First-principles data

| Compound | System | Theory | Gallium-fluorine distance in the transition-state geometry, for the bond that forms [Å] | r(F-H) at the TS, bond broken [Å] | Lower bound on the barrier's imaginary frequency along the reaction coordinate at the transition state [1/cm] |
|---|---|---|---|---|---|
| unpassivated GaP(110) surface | etch step *GaF + HF(g) → *GaF-F + H (on 1 P) (HF splitting its H-F bond; once the site has reacted with 1 HF), in-plane supercell area: 1.25 nm2 | r2SCAN+rVV10 | 2.04 | 1.39 | 502 |